Calculated properties

Compound	Space group	System	Theory	Remark	Result
SnSi2	Imma	+4.5% shear strain between [100] and [001]	GFN1-xTB (tight binding)	-	energy relative to the unstrained cell 6.558 meV/atom; shear stress 1.861 GPa
tetragonal CdMnTe2	P4/mmm	-	PET-OMat-S (machine-learned potential)	not the ground state	volume 26.9 Å³ per atom
Suzuki-type Li6CoCl8	-	(111) plane strained biaxially by -0.8%	DFT-PBE	-	net magnetic moment 0.20 μB per atom
rhombohedral CsGeBr3	R3m	+2.25% shear strain between [0001] and [11-20]	PET-MAD-S 1.6 (machine-learned potential)	-	energy relative to the unstrained cell 0.542 meV/atom; shear stress 0.201 GPa
trigonal ordered W0.5Mo0.5S2	P-3m1	-	GFN1-xTB (tight binding)	doubtful: it relaxed to a cell whose proportions differ from the given one's by over 8%	volume 17.3 Å³ per atom
hexagonal WSiC2	P63mc	+3% equibiaxial strain in (0001), other strain components zero	PET-OMat-S (machine-learned potential)	-	lowest optical phonon at the zone centre (negative if imaginary) 59.84 cm⁻¹
hexagonal KSn2AsBr2	P-6m2	-	DFT-r2SCAN	-	shear modulus (Hill average) 12.40 GPa; Young's modulus (Hill average) 32.76 GPa; elastic constant C11 39.54 GPa; elastic constant C12 22.84 GPa; elastic constant C13 23.32 GPa; elastic constant C33 60.99 GPa
Co2AgCu3	Pm	on the lattice of Pt2AgCu3	DFT-PBEsol	-	mean distance to the nearest neighbour 2.575 Å; mean distance from the Co site to its 12 nearest neighbours 2.665 Å